Within DFT-r2SCAN, AsCsO6Te (P312, #149) is found to have a κL along the highest-κ direction at 300 K (r2SCAN, BTE) of 8.81 W/m·K, a MFP below which phonons contribute 50% of κ_lat at 300 K (r²SCAN, BTE) of 20.3 nm, a direction-averaged phonon thermal conductivity of the isotopically pure crystal at 300 K from the Boltzmann transport equation with r2SCAN of 6.35 W/m·K and a four-phonon scattering fraction for heat-carrying modes at 300 K from the Boltzmann transport equation with r2SCAN of 8 %.

rubidium zinc phosphide (RbZnP) (P63/mmc, #194) (temperature: 300) was studied in DFT-r2SCAN, where its κL along the highest-κ direction at 300 K (r2SCAN, BTE) equals 5.13 W/m·K, its lowest directional κL at 300 K (r2SCAN) equals 1.95 W/m·K, its r2SCAN anisotropy ratio (max/min) of the lattice thermal conductivity κL at 300 K equals 2.6, its direction-averaged phonon thermal conductivity of the isotopically pure crystal at 300 K from the Boltzmann transport equation with r2SCAN equals 4.25 W/m·K, its r2SCAN Boltzmann-equation mean phonon linewidth relative to frequency at 300 K equals 1.4 % and its MFP below which phonons contribute 50% of κ_lat at 300 K (r²SCAN, BTE) equals 13.6 nm.

Within DFT-r2SCAN, Cs2SbO2(AsO4) (P21/m) (temperature: 300) is found to have a κL along the highest-κ direction at 300 K (r2SCAN, BTE) of 2.55 W/m·K, a minimum over directions of the lattice thermal conductivity κl at 300 K from r2SCAN Boltzmann transport of 0.50 W/m·K, a κL anisotropy (max/min) at 300 K from the r²SCAN phonon BTE of 5.11, a direction-averaged phonon thermal conductivity of the isotopically pure crystal at 300 K from the Boltzmann transport equation with r2SCAN of 1.29 W/m·K, a r2SCAN Boltzmann-equation mean phonon linewidth relative to frequency at 300 K of 4.9 % and an off-diagonal share of the lattice thermal conductivity at 300 K from r2SCAN Boltzmann transport of 17 %.

Within DFT-r2SCAN, BO3Rh (R-3c, #167) (temperature: 300, grain: 20) is found to have a κL along the highest-κ direction at 300 K (r2SCAN, BTE) of 65.60 W/m·K, a minimum over directions of the lattice thermal conductivity κl at 300 K from r2SCAN Boltzmann transport of 58.11 W/m·K, a κL anisotropy (max/min) at 300 K from the r²SCAN phonon BTE of 1.13, a direction-averaged phonon thermal conductivity of the isotopically pure crystal at 300 K from the Boltzmann transport equation with r2SCAN of 63.41 W/m·K, a r2SCAN Boltzmann-equation mean phonon linewidth relative to frequency at 300 K of 0.6 % and an off-diagonal share of the lattice thermal conductivity at 300 K from r2SCAN Boltzmann transport of 1 %.

Within r²SCAN+rVV10, calcium gallium aluminum arsenide (CaGaAlAs2) (P63mc, #186) (temperature: 300, grain: 50) is found to have a κL along the highest-κ direction at 300 K (r2SCAN, BTE) of 9.82 W/m·K, a direction-averaged phonon thermal conductivity of the isotopically pure crystal at 300 K from the Boltzmann transport equation with r2SCAN of 8.37 W/m·K, a four-phonon scattering fraction for heat-carrying modes at 300 K from the Boltzmann transport equation with r2SCAN of 7 %, a MFP below which phonons contribute 50% of κ_lat at 300 K (r²SCAN, BTE) of 37.0 nm and a lattice thermal conductivity relative to bulk for a grain size of 50 nm at 300 K (dispersion-corrected r2SCAN) of 53 %.

scheelite-type F4LiSc was studied in DFT-r2SCAN, where its κL along the highest-κ direction at 300 K (r2SCAN, BTE) equals 5.25 W/m·K, its MFP below which phonons contribute 50% of κ_lat at 300 K (r²SCAN, BTE) equals 11.3 nm, its direction-averaged phonon thermal conductivity of the isotopically pure crystal at 300 K from the Boltzmann transport equation with r2SCAN equals 5.17 W/m·K and its four-phonon scattering fraction for heat-carrying modes at 300 K from the Boltzmann transport equation with r2SCAN equals 8 %.

Within DFT-r2SCAN, HfN2SeZr (P-3m1, #164) (temperature: 300) is found to have a κL along the highest-κ direction at 300 K (r2SCAN, BTE) of 18.24 W/m·K, a direction-averaged phonon thermal conductivity of the isotopically pure crystal at 300 K from the Boltzmann transport equation with r2SCAN of 15.47 W/m·K, a four-phonon scattering fraction for heat-carrying modes at 300 K from the Boltzmann transport equation with r2SCAN of 5 % and a MFP below which phonons contribute 50% of κ_lat at 300 K (r²SCAN, BTE) of 35.7 nm.

AsLaO4 (I41/a, #88) (temperature: 300) was studied in DFT-r2SCAN, where its κL along the highest-κ direction at 300 K (r2SCAN, BTE) equals 6.91 W/m·K, its minimum over directions of the lattice thermal conductivity κl at 300 K from r2SCAN Boltzmann transport equals 5.16 W/m·K, its κL anisotropy (max/min) at 300 K from the r²SCAN phonon BTE equals 1.34, its direction-averaged phonon thermal conductivity of the isotopically pure crystal at 300 K from the Boltzmann transport equation with r2SCAN equals 6.33 W/m·K, its r2SCAN Boltzmann-equation mean phonon linewidth relative to frequency at 300 K equals 1.3 % and its off-diagonal share of the lattice thermal conductivity at 300 K from r2SCAN Boltzmann transport equals 4 %.

Within DFT-r2SCAN, strontium lanthanum aluminum oxide (Sr2LaAlO5) (Pna21, #33) (temperature: 300) is found to have a κL along the highest-κ direction at 300 K (r2SCAN, BTE) of 1.98 W/m·K, a direction-averaged phonon thermal conductivity of the isotopically pure crystal at 300 K from the Boltzmann transport equation with r2SCAN of 1.81 W/m·K, a four-phonon scattering fraction for heat-carrying modes at 300 K from the Boltzmann transport equation with r2SCAN of 11 % and a MFP below which phonons contribute 50% of κ_lat at 300 K (r²SCAN, BTE) of 18.2 nm.

C2CdMgO6 (P-1, #2) (temperature: 300) was studied in DFT-r2SCAN, where its κL along the highest-κ direction at 300 K (r2SCAN, BTE) equals 3.69 W/m·K, its direction-averaged phonon thermal conductivity of the isotopically pure crystal at 300 K from the Boltzmann transport equation with r2SCAN equals 3.10 W/m·K, its four-phonon scattering fraction for heat-carrying modes at 300 K from the Boltzmann transport equation with r2SCAN equals 10 % and its MFP below which phonons contribute 50% of κ_lat at 300 K (r²SCAN, BTE) equals 15.9 nm.

Within DFT-r2SCAN, sodium lanthanum zirconium oxide (NaLaZr2O6) (Pmc21, #26) (temperature: 300) is found to have a κL along the highest-κ direction at 300 K (r2SCAN, BTE) of 3.37 W/m·K, a direction-averaged phonon thermal conductivity of the isotopically pure crystal at 300 K from the Boltzmann transport equation with r2SCAN of 3.09 W/m·K, a four-phonon scattering fraction for heat-carrying modes at 300 K from the Boltzmann transport equation with r2SCAN of 10 % and a MFP below which phonons contribute 50% of κ_lat at 300 K (r²SCAN, BTE) of 27.7 nm.

O8PSm2V (I-4m2, #119) was studied in DFT-r2SCAN, where its κL along the highest-κ direction at 300 K (r2SCAN, BTE) equals 9.65 W/m·K, its MFP below which phonons contribute 50% of κ_lat at 300 K (r²SCAN, BTE) equals 44.0 nm, its direction-averaged phonon thermal conductivity of the isotopically pure crystal at 300 K from the Boltzmann transport equation with r2SCAN equals 8.18 W/m·K and its four-phonon scattering fraction for heat-carrying modes at 300 K from the Boltzmann transport equation with r2SCAN equals 5 %.

lithium scandium fluoride (Li4ScF7) (F-43m, #216) was studied in DFT-r2SCAN, where its κL along the highest-κ direction at 300 K (r2SCAN, BTE) equals 9.20 W/m·K, its MFP below which phonons contribute 50% of κ_lat at 300 K (r²SCAN, BTE) equals 27.1 nm, its direction-averaged phonon thermal conductivity of the isotopically pure crystal at 300 K from the Boltzmann transport equation with r2SCAN equals 9.22 W/m·K and its four-phonon scattering fraction for heat-carrying modes at 300 K from the Boltzmann transport equation with r2SCAN equals 15 %.

rubidium copper silver phosphide (Rb3CuAg2P2) (C2/m, #12) (temperature: 300) was studied in DFT-r2SCAN, where its κL along the highest-κ direction at 300 K (r2SCAN, BTE) equals 0.89 W/m·K, its minimum over directions of the lattice thermal conductivity κl at 300 K from r2SCAN Boltzmann transport equals 0.78 W/m·K, its κL anisotropy (max/min) at 300 K from the r²SCAN phonon BTE equals 1.13, its direction-averaged phonon thermal conductivity of the isotopically pure crystal at 300 K from the Boltzmann transport equation with r2SCAN equals 0.85 W/m·K, its mean fractional phonon linewidth ⟨Γ/ω⟩ at T = 300 K from r²SCAN equals 3.8 % and its off-diagonal share of κ_lat at 300 K with the r2SCAN meta-GGA equals 15 %.

Within DFT-r2SCAN, barium lanthanum gallium oxide (Ba2LaGaO5) (Ima2, #46) (temperature: 300) is found to have a κL along the highest-κ direction at 300 K (r2SCAN, BTE) of 1.73 W/m·K, a direction-averaged phonon thermal conductivity of the isotopically pure crystal at 300 K from the Boltzmann transport equation with r2SCAN of 1.56 W/m·K, a four-phonon scattering fraction for heat-carrying modes at 300 K from the Boltzmann transport equation with r2SCAN of 16 % and a MFP below which phonons contribute 50% of κ_lat at 300 K (r²SCAN, BTE) of 17.3 nm.

potassium zinc phosphide (KZnP) (P-6m2, #187) (temperature: 300) was studied in DFT-r2SCAN, where its κL along the highest-κ direction at 300 K (r2SCAN, BTE) equals 8.46 W/m·K, its lowest directional κL at 300 K (r2SCAN) equals 2.57 W/m·K, its r2SCAN anisotropy ratio (max/min) of the lattice thermal conductivity κL at 300 K equals 3.3, its direction-averaged phonon thermal conductivity of the isotopically pure crystal at 300 K from the Boltzmann transport equation with r2SCAN equals 6.81 W/m·K, its r2SCAN Boltzmann-equation mean phonon linewidth relative to frequency at 300 K equals 1.0 % and its MFP below which phonons contribute 50% of κ_lat at 300 K (r²SCAN, BTE) equals 21.0 nm.